DFT results

| Formula | Symmetry | System | Functional | Remark | Result |
|---|---|---|---|---|---|
| Sc2S | P63/mmc | (10-10) surface, 14.8 Å film | mBEEF | - | mean density of states in a window of roughly ±0.2 eV centred on EF 1.192 states/eV per atom |
| orthorhombic Hf2MoPtSi2 | No. 31 | (010) surface plane, 13.4 Å slab | HSE06 | - | mean density of states in a window of roughly ±0.2 eV centred on EF 0.359 states/eV per atom |
| 1T-NbTe2 | P-3m1 | - | HSE06+D3(BJ) | - | mean density of states in a window of roughly ±0.2 eV centred on EF 0.523 states/eV per atom; mean Fermi velocity ⟨vF⟩ 5.481 10⁵ m/s |
| orthorhombic TiMnSb | No. 62 | (010) surface plane, 7.6 Å slab | LDA | doubtful | mean density of states in a window of roughly ±0.2 eV centred on EF 0.731 states/eV per atom; spin polarisation in the vicinity of the Fermi level -53.33 %; largest atomic spin magnetic moment 3.845 μB |
| hexagonal Mo3Ru5 | No. 187 | (11-20) surface plane, 5.5 Å slab | PBEsol | - | mean density of states in a window of roughly ±0.2 eV centred on EF 1.181 states/eV per atom |
| tetragonal Zr8Au | No. 139 | (001) surface plane, 6.3 Å slab | HSE06 | doubtful | mean density of states in a window of roughly ±0.2 eV centred on EF 0.970 states/eV per atom |
| tetragonal TaNb2Ge2 | No. 127 | - | HSE06 | - | mean density of states in a window of roughly ±0.2 eV centred on EF 0.436 states/eV per atom |
| CrIr2Pd | R-3m | (11-20) surface, 6.7 Å film | HSE06 | - | mean density of states in a window of roughly ±0.2 eV centred on EF 0.766 states/eV per atom |
| hexagonal SrHg3 | No. 194 | (0001) surface plane, 10.2 Å slab | r²SCAN | doubtful | mean density of states in a window of roughly ±0.2 eV centred on EF 0.559 states/eV per atom |
| hexagonal Y2SnN | No. 194 | (11-20) surface plane, 8.7 Å slab | LDA | - | mean density of states in a window of roughly ±0.2 eV centred on EF 0.638 states/eV per atom |
| tetragonal Ti2ZnAl | No. 123 | - | HSE06 | - | mean density of states in a window of roughly ±0.2 eV centred on EF 0.651 states/eV per atom; mean Fermi velocity ⟨vF⟩ 3.965 10⁵ m/s |
| tetragonal YSc8 | No. 139 | - | WC | - | mean density of states in a window of roughly ±0.2 eV centred on EF 1.969 states/eV per atom |